DFT results

Crystal	Symmetry	Case	Functional	Cell volume per atom [Å3/atom]
NiNbMo	Ima2, orthorhombic	-	DFT-PBEsol	14.5
TiMgLi₂Se₄	P2/m, monoclinic	-	DFT-r2SCAN	19.5
Ga₂InN₂As	P3m1, trigonal	+3.6% biaxial strain in the (10-10) plane	DFT-HSE06	16.9
Ti₂MgSrO₆	Fm-3m, cubic	-	r2SCAN+D3(BJ)	11.4